amorphous InGaZnO4 with 6.9 OH per nm², Al atom (in CH3Al; bonded to C, and to 3 O of the surface) of the adsorbed product of the step O-H* + O-AlMe2* → (O)2AlMe* + CH4 (earlier: AlMe3 monomer binds at O-H and loses Me as CH4), coverage 0.86 per nm² / r2SCAN+rVV10 (remark: one small patch, and a learned potential made the glass; the surface is metastable, as it has a lower form; the product may have lower forms) / Al–C bond length: 1.94 Å / smallest r(Al–O) to a substrate atom: 1.80 Å / length of the longest bond from aluminum to surface oxygen: 1.83 Å / z coordinate relative to the highest non-hydrogen atom of the slab without adsorbate: -0.7 Å
silicon, interstitial lithium atom next to a vacancy (Li_i–V_Si), charge state +1, S = 1, approximately Cs symmetry / DD-PBE0 on HSE06 geometries (remark: such values missed their lab check; not corrected for spin contamination; values under 150 MHz may be the supercell's) / electron spin dipole-dipole part of the fine-structure parameter D: 1035 MHz / unsigned ZFS E value (electron spin dipolar term only): 29 MHz